First-principles data

Crystal & Space group & Method & C44 [GPa] & VRH Poisson's ratio & Longitudinal wave velocity of the polycrystalline aggregate [km/s] & Aggregate shear-wave velocity V$_{S}$ [km/s] & Elastic-constant Debye temperature T$_{D}$ [K] \\
\hline
Co$_{8}$Sn & I4/mmm, #139 & PET-OMat-S (machine-learned potential) & 104.0 & 0.294 & 5.367 & 2.897 & 422.4 \\
BaMgGa & P4/nmm, #129 & MACE-MPA-0 (machine-learned potential) & 16.57 & 0.261 & 3.239 & 1.842 & 192.7 \\